DFT results

Calculations on Fe on Al's site in In3AlAs4 in P-43m (an ordered alloy) with DD-RSH-CAM yield a Fe–As nearest-neighbour bond length for charge 0 of 2.48 Å, an iron displacement from the lattice site in the 0 charge state of 0.00 Å, a Fe–As nearest-neighbour bond length for charge -1 of 2.53 Å and an iron displacement from the lattice site in the -1 charge state of 0.00 Å.
With r2SCAN, we obtain for a Fe<sub>Al</sub> center in zinc-blende aluminum arsenide a Fe–As nearest-neighbour bond length for charge 0 of 2.44 Å, an iron displacement from the lattice site in the 0 charge state of 0.02 Å, a Fe–As nearest-neighbour bond length for charge -1 of 2.44 Å and an iron displacement from the lattice site in the -1 charge state of 0.03 Å.
With HSE06, we obtain for a Fe<sub>Ga</sub> center in zinc-blende gallium arsenide a Fe–As nearest-neighbour bond length for charge 0 of 2.44 Å, an iron displacement from the lattice site in the 0 charge state of 0.04 Å, a Fe–As nearest-neighbour bond length for charge -1 of 2.44 Å and an iron displacement from the lattice site in the -1 charge state of 0.05 Å.